crystal	symmetry	theory	remark	energy above the convex hull [meV per atom]	density [g/cm^3]	ΔEf with SOC [eV atom⁻¹]
Bi2Se6TbTl3	C2/m, no. 12	r2SCAN+rVV10	4f levels left out	3	7.87	-0.801